Calculated properties

1. YSc3O6 (Ia-3): HSE06 hybrid DFT calculated least direct gap 5.47 eV